1. MoS2, recoiling S atom, 2H polytype, bonded to 3 Mo, 150-atom cell at 0 K, at r2SCAN+rVV10's lattice, kicked along [-1 0.24 0.76 0.03], 38° from pointing at a bonded neighbour, on a line that passes 0.9 Å from the S atom 3.0 Å ahead: r2SCAN molecular dynamics maximum excursion d$_{max}$ of the primary knock-on atom (PKA) following a recoil of 6.91 eV 1.18 Å, maximum excursion d$_{max}$ of the primary knock-on atom (PKA) following a recoil of 9.95 eV 2.12 Å, maximum excursion d$_{max}$ of the primary knock-on atom (PKA) following a recoil of 11.9 eV 2.76 Å, maximum excursion d$_{max}$ of the primary knock-on atom (PKA) following a recoil of 14.3 eV 3.20 Å, maximum excursion d$_{max}$ of the primary knock-on atom (PKA) following a recoil of 17.2 eV 3.60 Å, maximum excursion d$_{max}$ of the primary knock-on atom (PKA) following a recoil of 18.8 eV 5.63 Å